Calculated properties

When FeNbTi$_{3}$ (C2/m, No. 12) is calculated with MACE-MPA-0 (machine-learned potential) (remark: without LO-TO splitting), the highest-frequency Γ mode without LO–TO splitting is 262 cm⁻¹. We ran HSE06+D3(BJ) on C$_{17}$H$_{10}$FN$_{3}$O$_{2}$ (P$\bar{1}$, No. 2) (under 1.5 GPa) (remark: without LO-TO splitting) and found that its highest-frequency Γ mode without LO–TO splitting is 3324 cm⁻¹. We ran SevenNet-0 (machine-learned potential) on MgTi4Co5 (P4/mmm) (remark: without LO-TO splitting) and found that its highest-frequency Γ mode without LO–TO splitting is 300 cm⁻¹. We ran PET-OMat-S (machine-learned potential) on Ga$_{2}$PdLaSi (I4mm, No. 107) (remark: without LO-TO splitting) and found that its highest-frequency Γ mode without LO–TO splitting is 314 cm⁻¹. When VNb (Pmm2) is calculated with GGA-PBEsol (remark: without LO-TO splitting), the highest-frequency Γ mode without LO–TO splitting is 254 cm⁻¹. When C$_{13}$H$_{10}$N$_{4}$S$_{5}$ (C2, No. 5) (under 2 GPa) is calculated with r2SCAN+D3(BJ) (remark: without LO-TO splitting), the highest-frequency Γ mode without LO–TO splitting is 3386 cm⁻¹. We ran HSE on ZnNaRb$_{2}$F$_{6}$ (Fm$\bar{3}$m, No. 225) (remark: without LO-TO splitting) and found that its highest-frequency Γ mode without LO–TO splitting is 458 cm⁻¹. We ran PET-MAD-S 1.6 (machine-learned potential) on Hf4GaGeB2 (P-6m2) (remark: without LO-TO splitting) and found that its highest-frequency Γ mode without LO–TO splitting is 574 cm⁻¹. We ran PET-OMat-S (machine-learned potential) on FeCoPt2Ni4 (P-4m2) (remark: without LO-TO splitting) and found that its highest-frequency Γ mode without LO–TO splitting is 247 cm⁻¹. We ran MACE-MPA-0 (machine-learned potential) on GaAl (R$\bar{3}$m, No. 166) (-1.5% biaxial (0001) strain at constant perpendicular cell length) (remark: without LO-TO splitting) and found that its highest-frequency Γ mode without LO–TO splitting is 234 cm⁻¹. When YbLiSe$_{2}$ (R$\bar{3}$m, No. 166) is calculated with BEEF-vdW (remark: without LO-TO splitting), the highest-frequency Γ mode without LO–TO splitting is 232 cm⁻¹. When RhCoAs$_{2}$ (P2$_{1}$/m, No. 11) is calculated with PET-OMat-S (machine-learned potential) (remark: without LO-TO splitting), the highest-frequency Γ mode without LO–TO splitting is 274 cm⁻¹. We ran r²SCAN on ZnCdTe$_{2}$ (R3m, No. 160) ((0001) biaxial strain, ε = -3%) (remark: without LO-TO splitting) and found that its highest-frequency Γ mode without LO–TO splitting is 177 cm⁻¹. When PdPt4Ni3 (I4/mmm) is calculated with PET-OMat-S (machine-learned potential) (remark: without LO-TO splitting), the highest-frequency Γ mode without LO–TO splitting is 237 cm⁻¹. We ran DFT-LDA on FeMnS$_{2}$ (P$\bar{4}$m2, No. 115) (remark: doubtful; without LO-TO splitting) and found that its highest-frequency Γ mode without LO–TO splitting is 422 cm⁻¹. We ran MACE-MPA-0 (machine-learned potential) on NbZrSc$_{6}$ (Pmm2, No. 25) (remark: without LO-TO splitting) and found that its highest-frequency Γ mode without LO–TO splitting is 206 cm⁻¹. We ran PET-OMat-S (machine-learned potential) on Al$_{6}$CuTi$_{2}$Pt$_{3}$ (Cmmm, No. 65) (remark: without LO-TO splitting) and found that its highest-frequency Γ mode without LO–TO splitting is 377 cm⁻¹. When a sheet of MoWS$_{3}$Se (uniaxial strain of +1% in the sheet plane, transverse to the shortest primitive vector) is calculated with r²SCAN (remark: without LO-TO splitting), the highest-frequency Γ mode without LO–TO splitting is 441 cm⁻¹. When Zn$_{3}$RuY$_{3}$Ge$_{2}$ (P$\bar{6}$2m, No. 189) is calculated with GGA-PBEsol (remark: without LO-TO splitting), the highest-frequency Γ mode without LO–TO splitting is 218 cm⁻¹. We ran HSE on Sr3Ta2HfO9 (P-3m1) (remark: without LO-TO splitting) and found that its highest-frequency Γ mode without LO–TO splitting is 791 cm⁻¹. We ran GGA-PBEsol on SnAuPd$_{2}$ (P4/mmm, No. 123) (remark: without LO-TO splitting) and found that its highest-frequency Γ mode without LO–TO splitting is 177 cm⁻¹. When Mo$_{5}$WTa$_{2}$ (I4/mmm, No. 139) is calculated with GGA-PBEsol (remark: without LO-TO splitting), the highest-frequency Γ mode without LO–TO splitting is 259 cm⁻¹. We ran EAM (force field) on AlCuTi$_{2}$ (Pmmm, No. 47) (remark: doubtful: it relaxed to a cell whose proportions differ from the given one's by over 8%; without LO-TO splitting) and found that its highest-frequency Γ mode without LO–TO splitting is 299 cm⁻¹. We ran GGA-PBEsol on BaPdP (P63/mmc) (remark: without LO-TO splitting) and found that its highest-frequency Γ mode without LO–TO splitting is 284 cm⁻¹.